Computed values

compound & space group & system & method & result \\
\hline
α-Li$_{3}$Sb & - & on the lattice of Li3Bi & GGA-PBEsol & ⟨d$_{NN}$⟩ 2.742 Å; mean distance between the antimony site and the 11 closest atoms 2.934 Å \\
trigonal ordered AlSb$_{0.25}$As$_{0.75}$ & P3m1, no. 156 & on the lattice of Ga4SbAs3 & GGA-PBEsol & ⟨d$_{NN}$⟩ 2.488 Å; mean distance between the aluminum site and the 4 closest atoms 2.514 Å \\
tetragonal Ti$_{5}$Co$_{11}$ & P4mm, no. 99 & +1.6% biaxial strain in the (100) plane, other dimensions held & GGA-PBEsol & ⟨d$_{NN}$⟩ 2.465 Å; min. Ti–1NN distance 2.394 Å; longest center-to-vertex distance in the Ti coordination polyhedron 2.870 Å \\
NaBiO2 & C2/c & +1.5% uniaxial strain along [001], other dimensions held & GGA-PBE & ⟨d$_{NN}$⟩ 2.226 Å; min. Bi–1NN distance 2.140 Å; longest center-to-vertex distance in the Bi coordination polyhedron 2.407 Å \\
monoclinic MgCd$_{2}$Se$_{3}$ & P2$_{1}$, no. 4 & +1% uniaxial strain along [010], other dimensions held & r2SCAN meta-GGA & ⟨d$_{NN}$⟩ 2.611 Å; min. Cd–1NN distance 2.660 Å; longest center-to-vertex distance in the Cd coordination polyhedron 2.670 Å \\
KNaF2 & R-3m & +6.75% shear strain between [11-20] and [0001] & GGA-PBEsol & ⟨d$_{NN}$⟩ 2.367 Å; min. F–1NN distance 2.311 Å; longest center-to-vertex distance in the F coordination polyhedron 2.654 Å \\
InGa3S4 & P3m1 & +2% biaxial strain in the (0001) plane, other dimensions held & r2SCAN+D3(BJ) & ⟨d$_{NN}$⟩ 2.399 Å; min. Ga–1NN distance 2.368 Å; longest center-to-vertex distance in the Ga coordination polyhedron 2.620 Å \\
monoclinic HfZr$_{2}$MoC$_{2}$N$_{2}$ & Cm, no. 8 & +2.25% biaxial strain in the (001) plane, other dimensions held & r2SCAN meta-GGA & ⟨d$_{NN}$⟩ 2.254 Å; min. C–1NN distance 2.216 Å; longest center-to-vertex distance in the C coordination polyhedron 2.514 Å \\
Cu2InScO4 & P2/m & on the lattice of Cu2InAlO4 & GGA-PBEsol & ⟨d$_{NN}$⟩ 1.849 Å; mean distance between the scandium site and the 6 closest atoms 2.050 Å \\
monoclinic ordered Hf$_{0.5}$Zr$_{0.25}$Ti$_{0.25}$N & C2/m, no. 12 & +1.5% shear strain between [001] and [010] & r2SCAN meta-GGA & ⟨d$_{NN}$⟩ 2.205 Å; min. Zr–1NN distance 2.263 Å; longest center-to-vertex distance in the Zr coordination polyhedron 2.283 Å \\
tetragonal CuAu & P4/mmm, no. 123 & on the lattice of CuIn & GGA-PBE & ⟨d$_{NN}$⟩ 2.873 Å; mean distance between the gold site and the 12 closest atoms 2.948 Å \\
Dy2Hf2O7 & Fd-3m & +1.5% uniaxial strain along [110], other dimensions held & GGA-PBEsol & ⟨d$_{NN}$⟩ 2.114 Å; min. O–1NN distance 2.056 Å; longest center-to-vertex distance in the O coordination polyhedron 2.271 Å \\